1. MgLa3Bi5 (space group P63/mcm), Cd substituting for Bi (8-fold site), 1 in 20: SevenNet-0 (machine-learned potential) substitution energy E_sub 0.28 eV
2. HfCr3 (space group C2/m), substitutional scandium on the hafnium site (16-fold site), sublattice concentration 1/9: vdW-DF-C09 (remark: doubtful: it includes the strain energy of another functional's geometry) substitution energy E_sub 0.66 eV
3. Ni3In (space group P63/mmc), Cd substituting for In, 1 in 6: GGA-PBEsol substitution energy E_sub 0.81 eV
4. AuCu (space group P-3m1), substitutional silver on the copper site, sublattice concentration 1/18: optB88-vdW (remark: doubtful: it includes the strain energy of another functional's geometry) substitution energy E_sub -0.10 eV
5. La2IrIn8 (space group Cmmm), Hf substituting for La, 1 in 6: r²SCAN+SOC (remark: doubtful: it includes the strain energy of another functional's geometry) substitution energy E_sub 2.07 eV
6. MgCo6AsP3 (space group P-6m2), substitutional manganese on the cobalt site (4-fold site), sublattice concentration 1/18: GGA-PBEsol substitution energy E_sub 0.42 eV
7. chalcopyrite cadmium germanium diphosphide, substitutional cobalt on the germanium site, sublattice concentration 1/8: MACE-MPA-0 (machine-learned potential) substitution energy E_sub 0.27 eV
8. TlSe-type InGaTe2, substitutional cadmium on the gallium site, sublattice concentration 1/8: OFR2 (remark: doubtful: it includes the strain energy of another functional's geometry) substitution energy E_sub 0.05 eV
9. Zr2MoSi2 (space group P4/mbm), substitutional gallium on the silicon site, sublattice concentration 1/12: r²SCAN substitution energy E_sub 0.70 eV
10. wolframite-type NiMoO4 (space group P2/c), Rh substituting for Ni, 1 in 4: r²SCAN+rVV10 (remark: not the ground state) substitution energy E_sub 1.49 eV
11. WMoS3Se (space group Pmc21), substitutional antimony on the sulfur site (site 3 of 3), sublattice concentration 1/12: r²SCAN+D3(BJ) substitution energy E_sub 2.75 eV
12. kesterite CZGS, substitutional cadmium on the germanium site, sublattice concentration 1/4: MACE-MPA-0 (machine-learned potential) substitution energy E_sub 0.43 eV